DFT results

amorphous Ga-Zn-O with Ga:Zn = 5:1, Ga atom (bonded to 4 O; 3.65 Å from the defect) at an O vacancy (charge 0; the missing O was bonded to 2 Ga and 1 Zn; nearest metals Zn at 1.6 Å, Ga at 1.7 Å, Ga at 1.7 Å, Ga at 3.2 Å and Ga at 3.7 Å) / LAK on r2SCAN geometries (remark: such values missed their lab check; a learned potential made the glass) / quadrupole coupling C_Q of ⁷¹Ga 14.6 MHz
amorphous In-Ga-O with In:Ga = 1:5, Ga atom (neighbours O at 1.84, 1.93, 1.96 and 1.98 Å; H at 1.71 Å; nearest metal Ga at 2.66 Å; 1.71 Å from the defect) at interstitial H (charge -1; as H on metal; nearest metals Ga at 1.7 Å, Ga at 1.8 Å, Ga at 2.7 Å, Ga at 3.2 Å and Ga at 3.2 Å) / LAK on r2SCAN geometries (remark: such values missed their lab check; a learned potential made the glass; usually not the lowest form at this charge) / quadrupole coupling C_Q of ⁷¹Ga -25.3 MHz / field-gradient asymmetry η 0.89